First-principles data

| Formula | Theory | Work of separation (WoS) [J/m2] | Shortest film–substrate distance [Å] | ΔΦ (Ni5Ge3 relative to Al) [eV] |
|---|---|---|---|---|
| face-centered cubic Al(100) with a monoclinic Ni5Ge3(001) overlayer | r2SCAN+rVV10 | 3.19 | 2.33 | 0.38 |